Calculated properties

Formula  Space group  Functional  Result
DyPdSn  Pnma  DFT (r2SCAN)  free-carrier plasma frequency 3.79 eV; r.m.s. Fermi speed 5.30 ×10⁵ m/s; figure of merit ρ$_{0λ}$ 19.0 ×10⁻¹⁶ Ω m²; plasma frequency along the direction where it is lowest 3.48 eV; ω$_{p}$,max 4.29 eV; ρλ product along the best axis 14.6 ×10⁻¹⁶ Ω m²
Al$_{3}$Cu$_{2}$Sr  Cmcm  DFT (r2SCAN)  cell volume per atom 18.3 A^3/atom
MoZn$_{3}$  Pm$\bar{3}$m  DFT (r2SCAN)  interband ε$_{2}$ at 0.5 eV 15; interband ε$_{2}$ at 0.75 eV 12; interband ε$_{2}$ at 1 eV 10; interband ε$_{2}$ at 1.25 eV 8.8; interband ε$_{2}$ at 1.5 eV 9.1; interband ε$_{2}$ at 2 eV 11
C9H18Cl2N6OS  P-1  r2SCAN+rVV10  d$_{NN}$(H–O) 0.98 Å; d$_{NN}$(H–N) 1.01 Å; d$_{NN}$(C–H) 1.09 Å; d$_{NN}$(C–N) 1.30 Å; shortest C–C bond length 1.40 Å; d$_{NN}$(C–S) 1.73 Å
Ge$_{13}$Os$_{4}$Sm$_{3}$  Pm$\bar{3}$n  DFT (r2SCAN)  per-atom electron population of the occupied Ge(4p) states 2.6; centroid of the occupied Ge 4p PDOS (E$_{F}$ = 0) -3.44 eV
Sc2GaAlC  P4/mmm  DFT (r2SCAN)  mean atoms-in-molecules (AIM) basin volume for Sc 11.1 Å³; mean atoms-in-molecules (AIM) basin volume for Ga 29.6 Å³; mean atoms-in-molecules (AIM) basin volume for Al 9.9 Å³; mean atoms-in-molecules (AIM) basin volume for C 18.4 Å³
AgBr$_{8}$H$_{2}$Pu  P$\bar{1}$  r2SCAN+rVV10  per-atom electron population of the occupied Ag(4d) states 9.7; Ag 4d-band center vs. VBM (occupied states) -3.29 eV; per-atom electron population of the occupied Pu(6d) states 2.3; per-atom electron population of the occupied Pu(5f) states 5.0; Pu 5f-band center vs. VBM (occupied states) -1.33 eV; per-atom electron population of the occupied H(1s) states 0.6
CaF$_{4}$Zn  I4$_{1}$/amd  DFT (r2SCAN)  calculated minimum direct band gap 5.60 eV
ordered Ga$_{0.5}$Al$_{0.5}$Sb  P$\bar{4}$m2  r2SCAN+rVV10  energy offset between the first and second valence bands 0.00 eV
Gd5Sn3O  I4/mcm  DFT (r2SCAN)  d$_{NN}$(Gd–O) 2.27 Å; shortest Sn–Sn bond length 3.07 Å; d$_{NN}$(Gd–Sn) 3.18 Å
As$_{2}$Pd$_{7}$Y  I4/mmm  DFT (r2SCAN)  bulk modulus B 144 GPa
NiO$_{7}$P$_{2}$Zn  P$\bar{1}$  r2SCAN+U  B/G 1.52; speed of longitudinal sound waves 6.31 km s⁻¹; transverse acoustic velocity 3.74 km s⁻¹; average sound velocity 4.14 km s⁻¹; Debye temperature 561 K; minimum lattice thermal conductivity κ$_{min}$ 1.6 W m-1 K-1